Relaxed structures from a DFT study of Nb at the Σ3 (112)[1-10] symmetric tilt grain boundary in fcc Ir

They can include metastable forms and reference structures, such as a clean host or a free molecule. Learned potentials proposed many of the starting structures, and made any amorphous part.

A slab (Ir127Nb), relaxed in r2SCAN with the first 16 atoms held:
128
Lattice="5.4376 6.6597 0 -5.4376 6.6597 0 0 0 37.24" pbc="T T F"
Ir -2.042 2.775 17.245
Ir 0.677 2.776 17.245
Ir -2.042 9.435 17.245
Ir 0.677 9.435 17.245
Ir -3.402 4.942 18.081
Ir -0.683 4.942 18.081
Ir 2.036 4.942 18.081
Ir -0.683 11.602 18.081
Ir -0.683 1.612 19.157
Ir -3.402 8.273 19.157
Ir -0.683 8.272 19.157
Ir 2.036 8.272 19.157
Ir -4.761 6.105 19.993
Ir -2.042 6.105 19.993
Ir 0.677 6.106 19.993
Ir 3.396 6.105 19.993
Ir -2.045 5.098 6.495
Ir 0.674 5.098 6.495
Ir 3.393 5.098 6.495
Ir 0.674 11.758 6.495
Ir -3.404 7.229 7.211
Ir -0.685 7.229 7.211
Ir 2.034 7.229 7.211
Ir 4.752 7.229 7.211
Ir -2.045 2.768 7.836
Ir 0.674 2.768 7.836
Ir -2.045 9.428 7.836
Ir 0.674 9.428 7.836
Ir -3.405 4.984 8.716
Ir -0.686 4.985 8.716
Ir 2.033 4.984 8.716
Ir -0.686 11.644 8.716
Ir -4.764 7.242 9.528
Ir -2.045 7.242 9.529
Ir 0.674 7.242 9.528
Ir 3.392 7.242 9.528
Ir -0.685 2.787 10.232
Ir 2.034 2.787 10.232
Ir -0.685 9.447 10.232
Ir 2.034 9.447 10.232
Ir -2.044 4.992 11.042
Ir 0.675 4.992 11.042
Ir 3.394 4.992 11.042
Ir 0.675 11.652 11.042
Ir -3.403 7.211 11.854
Ir -0.684 7.211 11.854
Ir 2.035 7.211 11.854
Ir 4.753 7.211 11.854
Ir -2.043 2.788 12.585
Ir 0.676 2.788 12.585
Ir -2.043 9.447 12.585
Ir 0.676 9.447 12.585
Ir -3.404 5.007 13.41
Ir -0.685 5.006 13.409
Ir 2.034 5.007 13.409
Ir -0.685 11.666 13.409
Ir -4.761 7.215 14.216
Ir -2.042 7.215 14.216
Ir 0.677 7.215 14.216
Ir 3.395 7.215 14.216
Ir -0.683 2.771 14.918
Ir 2.035 2.771 14.917
Ir -0.683 9.431 14.918
Ir 2.036 9.431 14.917
Ir -2.041 5.003 15.782
Ir 0.677 5.003 15.781
Ir 3.396 5.003 15.782
Ir 0.677 11.663 15.782
Ir -3.402 7.196 16.609
Ir -0.683 7.197 16.609
Ir 2.036 7.196 16.609
Ir 4.755 7.196 16.61
Ir -0.683 3.867 20.646
Ir 2.037 3.865 20.631
Ir -0.683 10.525 20.626
Ir 2.035 10.525 20.631
Ir 0.678 1.67 21.459
Ir -2.041 8.332 21.457
Ir 0.676 8.333 21.458
Ir 3.395 8.33 21.459
Ir -3.404 6.101 22.316
Ir -0.683 6.104 22.316
Ir 2.037 6.101 22.316
Ir 4.754 6.098 22.316
Ir -2.043 3.885 23.022
Ir 0.676 3.885 23.022
Ir -2.039 10.544 23.023
Ir 0.673 10.544 23.023
Ir -0.685 1.674 23.836
Ir -3.4 8.333 23.832
Ir -0.685 8.339 23.839
Ir 2.031 8.333 23.832
Ir -2.045 6.122 24.645
Ir 0.677 6.122 24.645
Ir -4.762 6.113 24.655
Ir 3.395 6.113 24.655
Ir -0.685 3.885 25.381
Ir 2.023 3.882 25.358
Ir -0.684 10.546 25.403
Ir 2.046 10.542 25.357
Ir 0.681 1.665 26.2
Ir -2.038 8.328 26.202
Ir 0.669 8.328 26.202
Ir 3.388 8.325 26.199
Ir -3.402 6.118 27.001
Ir -0.685 6.09 26.981
Ir 2.032 6.118 27.001
Ir 4.752 6.11 27.015
Ir -2.054 3.91 27.694
Ir 0.682 3.91 27.694
Ir -2.029 10.572 27.775
Ir 0.657 10.572 27.774
Ir -0.687 1.657 28.525
Ir -3.385 8.336 28.531
Ir -0.685 8.324 28.545
Ir 2.014 8.336 28.531
Ir -4.764 6.126 29.373
Ir -2.039 6.082 29.368
Ir 0.67 6.082 29.368
Ir 3.395 6.125 29.373
Ir -0.685 3.905 30.036
Ir 1.992 3.877 30.045
Ir 2.075 10.539 30.044
Nb -0.685 10.529 30.136
Ir 0.652 1.763 30.763
Ir -2.071 8.408 30.779
Ir 0.702 8.408 30.778
Ir 3.414 8.425 30.764

A slab (Ir127Nb), relaxed in r2SCAN with the first 16 atoms held:
128
Lattice="5.4376 6.6597 0 -5.4376 6.6597 0 0 0 37.24" pbc="T T F"
Ir -2.042 2.775 17.245
Ir 0.677 2.776 17.245
Ir -2.042 9.435 17.245
Ir 0.677 9.435 17.245
Ir -3.402 4.942 18.081
Ir -0.683 4.942 18.081
Ir 2.036 4.942 18.081
Ir -0.683 11.602 18.081
Ir -0.683 1.612 19.157
Ir -3.402 8.273 19.157
Ir -0.683 8.272 19.157
Ir 2.036 8.272 19.157
Ir -4.761 6.105 19.993
Ir -2.042 6.105 19.993
Ir 0.677 6.106 19.993
Ir 3.396 6.105 19.993
Ir -2.045 5.099 6.495
Ir 0.674 5.099 6.495
Ir 3.393 5.099 6.495
Ir 0.674 11.758 6.495
Ir -3.404 7.229 7.211
Ir -0.685 7.229 7.211
Ir 2.034 7.229 7.211
Ir 4.752 7.229 7.211
Ir -2.045 2.769 7.836
Ir 0.674 2.769 7.836
Ir -2.045 9.429 7.836
Ir 0.674 9.428 7.836
Ir -3.405 4.985 8.716
Ir -0.686 4.985 8.716
Ir 2.033 4.985 8.716
Ir -0.686 11.645 8.716
Ir -4.764 7.243 9.528
Ir -2.045 7.243 9.528
Ir 0.674 7.243 9.528
Ir 3.392 7.243 9.528
Ir -0.685 2.787 10.232
Ir 2.034 2.787 10.232
Ir -0.685 9.447 10.232
Ir 2.034 9.447 10.232
Ir -2.044 4.993 11.042
Ir 0.675 4.993 11.042
Ir 3.394 4.993 11.042
Ir 0.675 11.652 11.042
Ir -3.403 7.212 11.854
Ir -0.685 7.212 11.854
Ir 2.034 7.212 11.854
Ir 4.753 7.212 11.854
Ir -2.043 2.788 12.585
Ir 0.676 2.788 12.585
Ir -2.043 9.448 12.585
Ir 0.676 9.448 12.585
Ir -3.404 5.007 13.409
Ir -0.685 5.007 13.409
Ir 2.034 5.007 13.41
Ir -0.685 11.667 13.41
Ir -4.761 7.216 14.216
Ir -2.042 7.215 14.217
Ir 0.676 7.216 14.216
Ir 3.395 7.216 14.216
Ir -0.683 2.772 14.917
Ir 2.035 2.772 14.917
Ir -0.683 9.432 14.917
Ir 2.035 9.432 14.917
Ir -2.042 5.003 15.782
Ir 0.677 5.003 15.782
Ir 3.396 5.004 15.782
Ir 0.677 11.663 15.782
Ir -3.402 7.197 16.61
Ir -0.683 7.197 16.61
Ir 2.036 7.197 16.609
Ir 4.755 7.197 16.609
Ir -0.683 3.867 20.631
Ir 2.037 3.868 20.629
Ir -0.683 10.528 20.629
Ir 2.037 10.527 20.631
Ir 0.677 1.674 21.456
Ir -2.042 8.336 21.454
Ir 0.678 8.334 21.456
Ir 3.396 8.331 21.456
Ir -3.403 6.102 22.318
Ir -0.682 6.102 22.317
Ir 2.039 6.101 22.318
Ir 4.751 6.101 22.319
Ir -2.042 3.882 23.024
Ir 0.679 3.884 23.024
Ir -2.043 10.548 23.032
Ir 0.674 10.544 23.024
Ir -0.684 1.674 23.833
Ir -3.403 8.34 23.83
Ir -0.686 8.339 23.83
Ir 2.033 8.334 23.832
Ir -4.75 6.119 24.627
Ir -2.043 6.119 24.645
Ir 0.665 6.119 24.627
Ir 3.395 6.119 24.663
Ir -0.681 3.883 25.39
Ir 2.036 3.887 25.39
Ir -0.685 10.547 25.39
Ir 2.032 10.542 25.389
Ir 0.673 1.661 26.201
Ir -2.043 8.307 26.193
Ir 0.677 8.321 26.201
Ir 3.394 8.321 26.209
Ir -3.41 6.114 26.989
Ir -0.679 6.114 26.989
Ir 2.053 6.121 27.036
Ir 4.733 6.121 27.035
Ir -2.045 3.918 27.714
Ir 0.698 3.93 27.712
Ir -2.045 10.568 27.729
Ir 0.651 10.589 27.712
Ir -0.687 1.661 28.527
Ir -3.404 8.297 28.522
Ir -0.686 8.296 28.522
Ir 2.034 8.321 28.527
Ir -4.764 6.084 29.381
Ir -2.044 6.09 29.419
Ir 0.675 6.083 29.381
Nb 3.394 6.153 29.529
Ir -0.662 3.912 30.021
Ir 2.016 3.855 30.045
Ir -0.668 10.514 30.045
Ir 2.01 10.571 30.021
Ir -2.045 8.403 30.744
Ir 0.629 1.724 30.76
Ir 0.72 8.385 30.761
Ir 3.393 8.454 30.797
